Computed values

Formula & Space group & Theory & Remark & Result \\
\hline
La$_3$PdC & C2/m, no. 12 & r2SCAN & - & imaginary part of the interband dielectric function at 3 eV 11; imaginary part of the interband dielectric function at 5 eV 6.1 \\
Na$_3$Np$_4$O$_{12}$ & R-3, no. 148 & r2SCAN+U & - & cell volume per atom 15 Å³/atom \\
Ti$_2$Pt$_2$Cu$_2$ZnAl & P-4m2, no. 115 & r2SCAN & - & orbital-resolved DOS at E$_F$ for Ti 3d (eV⁻¹ per Ti atom) 1.68; orbital-resolved DOS at E$_F$ for Pt 5d (eV⁻¹ per Pt atom) 0.22; orbital-resolved DOS at E$_F$ for Cu 3d (eV⁻¹ per Cu atom) 0.28; orbital-resolved DOS at E$_F$ for Zn 3d (eV⁻¹ per Zn atom) 0.009; orbital-resolved DOS at E$_F$ for Al 3p (eV⁻¹ per Al atom) 0.36 \\
Ba2Si3O8 & P21/c & r2SCAN & - & elastic constant C$_{44}$ 36.1 GPa; elastic constant C$_{55}$ 35.6 GPa; elastic constant C$_{66}$ 37.3 GPa; elastic constant C$_{15}$ 7.2 GPa; elastic constant C$_{25}$ 1.5 GPa; elastic constant C$_{35}$ -2.9 GPa \\
Rb$_3$Pr$_2$SmO$_6$ & C2/m, no. 12 & HSE06 & 4f levels left out & calculated E$_g$^dir 4.88 eV \\
Ni$_3$Sn$_2$Se$_2$ & R-3m, no. 166 & r2SCAN & - & average net Bader charge per Ni atom 0.02 e; average net Bader charge per Sn atom 0.59 e; average net Bader charge per Se atom -0.62 e \\
Y$_3$Mg$_3$Ir$_2$Al & P-62m, no. 189 & r2SCAN & - & unscreened Drude ħω_p 3.66 eV; minimum unscreened plasma energy over polarizations 2.80 eV; lowest bulk plasmon energy 13.11 eV; plasmonic quality factor −ε$_1$/ε$_2$ at 633 nm 0.32; total solar absorptance of an opaque surface 37 %; daylight transmission at 10 nm thickness 22 % \\
BaIn$_3$Bi$_4$ & C2/m, no. 12 & r2SCAN+rVV10 & - & real part of the dielectric constant at a wavelength of 633 nm -11; imaginary part of the relative permittivity at 633 nm 26 \\
Ca$_2$MgAg$_3$Sn$_4$ & P-4m2, no. 115 & r2SCAN & metallic, and in good metals electrons carry most of the heat & Pugh ratio (K/G) 2.97; compressional wave velocity 3.71 km/s; transverse sound velocity 1.79 km/s; average sound velocity 2.01 km/s; Debye temperature θ$_D$ 205 K; minimum phonon thermal conductivity 0.48 W m-1 K-1 \\
CsHP$_2$O$_6$ & P-1, no. 2 & r2SCAN & - & average net Bader charge per Cs atom 0.93 e; average net Bader charge per H atom 0.68 e; average net Bader charge per P atom 3.86 e; average net Bader charge per O atom -1.55 e \\
CaYGa & P6$_3$/mmc, no. 194 & r2SCAN & - & plasma energy 1.45 eV; rms Fermi velocity ⟨v_F²⟩^(1/2) 4.21 ×10⁵ m/s; bulk resistivity × electron mean free path 103 ×10⁻¹⁶ Ω m²; lowest plasma frequency ω$_p$ 1.28 eV; maximum plasma frequency 1.74 eV; ρ × λ (best axis) 72.8 ×10⁻¹⁶ Ω m² \\
Y$_6$FeSi$_2$S$_{14}$ & P3, no. 143 & r2SCAN & - & total magnetic moment per atom 0.0 Bohr magnetons per atom \\
NpPu2F11 & Ibam & r2SCAN+U & - & plasma energy 0.37 eV; rms Fermi velocity ⟨v_F²⟩^(1/2) 0.48 ×10⁵ m/s; bulk resistivity × electron mean free path 187 ×10⁻¹⁶ Ω m²; lowest plasma frequency ω$_p$ 0.03 eV; maximum plasma frequency 0.58 eV; ρ × λ (best axis) 81.6 ×10⁻¹⁶ Ω m² \\
Hf$_4$CuInN$_2$ & P-6m2, no. 187 & r2SCAN & - & ρλ product along the least favorable axis 47.1 ×10⁻¹⁶ Ω m² \\
La$_8$IrIn$_3$ & P6$_3$mc, no. 186 & r2SCAN & - & plasma energy 0.88 eV; rms Fermi velocity ⟨v_F²⟩^(1/2) 1.77 ×10⁵ m/s; bulk resistivity × electron mean free path 125 ×10⁻¹⁶ Ω m²; lowest plasma frequency ω$_p$ 0.84 eV; maximum plasma frequency 0.97 eV; ρ × λ (best axis) 105 ×10⁻¹⁶ Ω m² \\
CaHgGa$_2$Br$_8$ & R-3, no. 148 & r2SCAN+rVV10 & - & E(VB) − E(VB−1) 1.17 eV \\